Calculated properties

SrThBr6 (Pmma)
functional: r2SCAN+rVV10
average electron effective mass: 13.00 m₀

Na8Si7O18 (R-3m)
functional: DFT-r2SCAN
average electron effective mass: 0.47 m₀

Sc4Sr3O9 (R3)
functional: DFT-r2SCAN
average electron effective mass: 1.80 m₀

TiAl2Ca3O8 (P21)
functional: DFT-r2SCAN
average electron effective mass: 2.10 m₀

SmPr2K3O6 (C2/m)
functional: DFT-r2SCAN
average electron effective mass: 0.71 m₀

C10H12Br10S8 (P-1)
functional: r2SCAN+rVV10
average electron effective mass: 1.00 m₀

SnIn2Br6 (R3)
functional: r2SCAN+rVV10
average electron effective mass: 0.76 m₀

ScCmGe2O7 (C2)
functional: DFT-r2SCAN
average electron effective mass: 0.43 m₀

PuAgCsSe3 (Cmcm)
functional: r2SCAN+rVV10
average electron effective mass: 9.00 m₀

InSc2K3O6 (C2/m)
functional: DFT-r2SCAN
average electron effective mass: 0.52 m₀

PmH2Br (P-3m1)
functional: r2SCAN+rVV10
average electron effective mass: 0.90 m₀

C6H5N2O6Rb (P21/c)
functional: r2SCAN+rVV10
average electron effective mass: 13.00 m₀